DFT results

compound  space group  system  functional  remark  result
Mg3Y3IrCuZn  P3, #143  neutral Mg vacancy, 27-atom cell  r2SCAN+SOC  -  DOS near EF (about ±0.4 eV) 0.727 states/eV per atom
Ni12ZnSb3  P4/mmm, #123  -  hybrid DFT (HSE06)  -  DOS near EF (about ±0.4 eV) 0.387 states/eV per atom; arithmetic mean of the Voigt and Reuss shear moduli 82.70 GPa; VRH Young's modulus 216.1 GPa; c11 286.5 GPa; c12 128.7 GPa; c13 145.7 GPa
Rh3Mg2In  P4/mmm, #123  -  HSEsol  -  DOS near EF (about ±0.4 eV) 0.298 states/eV per atom
LaIrCoSi2  I-4m2, #119  Ni incorporated on the Co sublattice, 1 in 5  MS-PBEl  -  DOS near EF (about ±0.4 eV) 0.506 states/eV per atom
Fe2Si  P-3m1, #164  -  DFT (r2SCAN)  doubtful  DOS near EF (about ±0.4 eV) 0.416 states/eV per atom; degree of spin polarisation around EF 40.54 %; maximum local spin moment 2.767 μB
La2Ir4CuAs3  P-4m2, #115  -  hybrid DFT (HSE06)  -  DOS near EF (about ±0.4 eV) 0.258 states/eV per atom
La3Pt8Ni  R-3m, #166  Y incorporated on the La sublattice (20-fold site), 1 in 12  DFT (PBEsol)  -  DOS near EF (about ±0.4 eV) 0.677 states/eV per atom
PtIn5  I4/mcm, #140  -  r2SCAN+SOC  -  DOS near EF (about ±0.4 eV) 0.251 states/eV per atom
Sc5GeS5  C2/m, #12  N incorporated on the S sublattice (site 2 of 3), 1 in 20  HSE12s  -  DOS near EF (about ±0.4 eV) 0.162 states/eV per atom
ScZr2Rh4Zn  R-3m  Hg substituting for Zn, 1 in 4  hybrid DFT (HSE06)  -  DOS near EF (about ±0.4 eV) 0.418 states/eV per atom
ordered Cs0.5Rb0.5NpCuS3  Amm2, #38  -  PBEsol+SOC  -  DOS near EF (about ±0.4 eV) 0.854 states/eV per atom; maximum local spin moment 2.782 μB; maximum absolute site-resolved orbital moment m_orb 2.968 μB; enthalpy of mixing ΔH_mix from the Cmcm end members CsNpCuS3 and RbNpCuS3 1.944 meV/atom
Fe2SnPb3  Fmm2, #42  -  DFT (r2SCAN)  -  DOS near EF (about ±0.4 eV) 0.574 states/eV per atom; degree of spin polarisation around EF -35.52 %; maximum local spin moment 2.955 μB
Ti8Ni2CuAg  I4/mmm  -  DFT (PBEsol)  -  DOS near EF (about ±0.4 eV) 0.751 states/eV per atom; arithmetic mean of the Voigt and Reuss shear moduli 58.76 GPa; VRH Young's modulus 154.9 GPa; Γ-point frequency of the computational cell's topmost phonon branch 317.0 cm⁻¹; enthalpy of mixing ΔH_mix from the P4/mmm end members Ti4NiCu and Ti4NiAg 12.08 meV/atom; VRH Poisson's ratio 0.318
Ti2NiAl  P4/mmm, #123  -  HSEsol  -  DOS near EF (about ±0.4 eV) 0.754 states/eV per atom
TiS  P63/mmc  Cl substituting for S, 1 in 18  DFT (r2SCAN)  -  DOS near EF (about ±0.4 eV) 0.619 states/eV per atom
SrZn3Ga2  P6/mmm, #191  neutral Sr vacancy, 36-atom cell  HISS  -  DOS near EF (about ±0.4 eV) 0.265 states/eV per atom
Cu3BiSe4  I-42m, #121  Sn incorporated on the Bi sublattice, 1 in 4  DFT (r2SCAN)  -  DOS near EF (about ±0.4 eV) 0.533 states/eV per atom
Ti2Ag  I4/mmm, #139  W incorporated on the Ag sublattice, 1 in 9  hybrid DFT (HSE06)  -  DOS near EF (about ±0.4 eV) 0.418 states/eV per atom
LaPd6Bi  P4/mmm, #123  Si incorporated on the Bi sublattice, 1 in 4  hybrid DFT (HSE06)  -  DOS near EF (about ±0.4 eV) 0.275 states/eV per atom
Hf3VC4  Pm-3m, #221  Y incorporated on the Hf sublattice, 1 in 12  BEEF-vdW  -  DOS near EF (about ±0.4 eV) 0.349 states/eV per atom
mitrofanovite Pt3Te4  R-3m, #166  In incorporated on the Pt sublattice (next to 6 Te), 1 in 12  DFT (PBEsol)  -  DOS near EF (about ±0.4 eV) 0.385 states/eV per atom
Ni2Ge  P63/mmc  Mo substituting for Ge, 8.33% Mo  DFT (LDA)  -  DOS near EF (about ±0.4 eV) 0.624 states/eV per atom
Sc2AgZn  P4/mmm, #123  Ta incorporated on the Sc sublattice, 1 in 16  hybrid DFT (HSE06)  -  DOS near EF (about ±0.4 eV) 0.568 states/eV per atom
Sc8Bi3AsTe4  R-3m, #166  neutral Bi vacancy, 32-atom cell  r2SCAN+SOC  -  DOS near EF (about ±0.4 eV) 0.610 states/eV per atom
Y2AgCu4Ga3  P-4m2, #115  neutral Y vacancy, 30-atom cell  DFT (PBEsol)  -  DOS near EF (about ±0.4 eV) 0.518 states/eV per atom
Co7Al11Ge  P-1, #2  far pair  DFT (PBEsol)  -  DOS near EF (about ±0.4 eV) 0.512 states/eV per atom; E(pair) − E(isolated defects) 0.029 eV
IrZnGa4  I4/mcm  neutral Zn-on-Ga antisite, 24-atom cell  r2SCAN+SOC  -  DOS near EF (about ±0.4 eV) 0.404 states/eV per atom
Ta3Nb2Au  P4/mmm  -  hybrid DFT (HSE06)  -  DOS near EF (about ±0.4 eV) 0.785 states/eV per atom
Sc4Zr5  I4/mmm, #139  Mo incorporated on the Zr sublattice (next to 4 Sc and 8 Zr), 1 in 15  hybrid DFT (HSE06)  -  DOS near EF (about ±0.4 eV) 1.049 states/eV per atom
Pt2S2SeTe  Cm  neutral S-on-Pt antisite (next to 3 S, 1 Se and 2 Te), 36-atom cell  rVV10  -  DOS near EF (about ±0.4 eV) 0.279 states/eV per atom
Ta2VW3  P4/mmm, #123  -  HISS  -  DOS near EF (about ±0.4 eV) 0.672 states/eV per atom
TaW3SSe7  Cm  -  HSE06+D3(BJ)  doubtful: a reported test of magnetic order or of stability may not show what is said of it  DOS near EF (about ±0.4 eV) 0.191 states/eV per atom